1. ordered Sr$_2$Ir$_2$Al$_{0.5}$Ga$_{0.5}$Si (space group I4mm): HSE06 formation enthalpy -0.74 eV per atom
2. scandium oxyiodide (ScOI) (space group C2/m): r2SCAN+D3(BJ)-ATM formation enthalpy -2.96 eV per atom
3. PdNiSi (space group P4$_2$/mmc): PBEsol formation enthalpy -0.50 eV per atom
4. Au$_2$Ag$_2$SnSb (space group I4mm): SevenNet-l3i5 (machine-learned potential) formation enthalpy -0.08 eV per atom
5. InB$_2$N$_3$ (space group P3m1): HSE06 formation enthalpy -0.05 eV per atom
6. InAl4Sb5 (space group Cm): PBEsol+D3(BJ) formation enthalpy -0.01 eV per atom
7. MgZnS2 (space group R3m): r2SCAN+rVV10 (remark: doubtful: it includes the strain energy of another functional's geometry) formation enthalpy -1.33 eV per atom
8. ScNiPdIn (space group F$\bar{4}$3m): HSE06 formation enthalpy -0.74 eV per atom
9. TaMoB$_2$ (space group Amm2): RPA@r2SCAN formation enthalpy -0.69 eV per atom
10. ordered Cd$_{0.2}$Hg$_{0.8}$Se$_{0.6}$Te$_{0.4}$ (space group Cm): r2SCAN+D3(BJ)-ATM+SOC (remark: doubtful: it includes the strain energy of another functional's geometry) formation enthalpy -0.31 eV per atom
11. HgGa$_2$PbBr$_4$ (space group C2/m): HSE06 formation enthalpy -0.68 eV per atom
12. Li4In3Ga (space group P4/mmm): optB86b-vdW (remark: doubtful: it includes the strain energy of another functional's geometry) formation enthalpy -0.28 eV per atom
13. YCuS$_2$ (space group P$\bar{4}$2$_1$m): r2SCAN+D3(BJ) formation enthalpy -1.63 eV per atom
14. Ti$_5$Al$_2$ (space group C2/m): r2SCAN formation enthalpy -0.28 eV per atom
15. Mg2CdZnTe4 (space group P-4m2): PBEsol formation enthalpy -0.59 eV per atom
16. Pd$_5$AgTe (space group P4/mmm): optB88-vdW formation enthalpy -0.09 eV per atom